Calculated properties

DFT (PBEsol) predicts that SrRh2O6 (P-31m) has a B0 of 96 GPa.
DFT (PBEsol) gives Al3NiPt (P3m1) a B0 of 151 GPa.
PET-OMat-S (machine-learned potential) predicts that CaIrP (Pmc21) has a B0 of 96 GPa.
DFT (PBEsol) predicts that Cd2Al2SiGeO8F2 (C2) has a B0 of 133 GPa.
PET-OMat-S (machine-learned potential) gives Sr2AgSn (P21/m) a B0 of 27 GPa.
PET-OMAD-S (machine-learned potential) predicts that W2Mo2P5As3 (Cm) has a B0 of 172 GPa.
HSE06 hybrid DFT predicts that NaIn4I5 (R-3m) has a B0 of 14 GPa.
DFT (PBEsol) predicts that Cd3SbCl3 (Pm) has a B0 of 12 GPa.
r2SCAN meta-GGA gives ZrPt3 (I4/mmm) a B0 of 236 GPa.
rVV10 gives Nb2WReS8 (Pmm2) (on the lattice of Nb2WReSe8) a B0 of 23 GPa.
MACE-MPA-0 (machine-learned potential) gives BaZrSnO5 (C2/c) a B0 of 85 GPa.
PET-OMat-S (machine-learned potential) gives Rh2Co2PtAl5 (C2/m) a B0 of 179 GPa.